First-principles data

Calculations on B2P2O7F2 in P3, no. 143 with DFT-HSE06 yield a calculated minimum direct energy gap of 8.91 eV.
With DFT-r2SCAN, we obtain for the GeSi3C4 (1 0 0) surface in I-42m, no. 121 an E_surf of 2.89 J m⁻².
Calculations on Ti4NbCN4 in P63/mmc, no. 194 with DFT-r2SCAN yield a B0 of 296 GPa.
With DFT-r2SCAN, we obtain for OsIr3Al4 in R-3m, no. 166 a formation energy from the elements of -0.95 eV atom⁻¹.
Calculations on Ca2Ni3O8 in C2/m, no. 12 (temperature: 600, bands: hse06, carriers: holes, doping: 19) with strained cells' stresses (r²SCAN+U+rVV10) yield an input longitudinal modulus for the AMSET calculation of 231 GPa.
Calculations on Ru2ZrGe in Fm-3m, no. 225 (temperature: 300) with DFT-r2SCAN yield a κL along the highest-κ direction at 300 K (r2SCAN, BTE) of 18.56 W/(m K), an isotopically pure average lattice thermal conductivity at 300 K (r2SCAN, BTE) of 23.17 W/(m K), a τ_4ph⁻¹/τ_tot⁻¹ for heat-carrying modes (r2SCAN-BTE, T = 300 K) of 11.7 %, a phonon mean free path at 50% cumulative lattice thermal conductivity at 300 K (BTE, r2SCAN) of 24.1 nm, a lattice contribution to the thermal conductivity along a at 300 K (Boltzmann transport, r2SCAN functional) of 18.56 W/(m K) and a lattice contribution to the thermal conductivity along b at 300 K (Boltzmann transport, r2SCAN meta-GGA) of 18.56 W/(m K).
With DFT-r2SCAN, we obtain for CaAl2CO2 in P-3m1 a formation energy from the elements of -2.02 eV atom⁻¹.
Calculations on the Mo3Te2Se4 (2 0 1) surface in Cm, no. 8 with r²SCAN+rVV10 (remark: may be polar) yield an E_surf of 0.73 J m⁻².
Calculations on the In3Sn3Sb2 (1 0 0) surface in P-4m2, no. 115 with DFT-r2SCAN yield an E_surf of 0.53 J m⁻².
Calculations on MnZrB2O6 in R-3, no. 148 (temperature: 300) with Boltzmann equation in PET-OMat, on a structure that the potential relaxed and DFT didn't yield a κC/(κP + κC) at 300 K (phonon BTE, ML potential) of 5.70 %, a τ_4ph⁻¹/τ_tot⁻¹ for heat-carrying phonons at T = 300 K (machine-learned potential, Boltzmann equation) of 5.5 %, a Λ50 at 300 K (phonon BTE, MLIP) of 18.4 nm, a phonon thermal conductivity along a at 300 K from the BTE with MLIP force constants of 5.64 W/(m K), a lattice contribution to the thermal conductivity along b at 300 K (Boltzmann transport, ML interatomic potential) of 5.64 W/(m K) and a phonon thermal conductivity along the c axis at 300 K from the BTE with an ML potential of 4.75 W/(m K).
Calculations on CaB2C14 in Imm2 with DFT-r2SCAN yield a magnetic moment per atom of 0.00 μ_B/atom.
With r²SCAN+rVV10, we obtain for Sb2OS2 in Pnma, no. 62 a magnetic moment per atom of 0.00 μ_B/atom.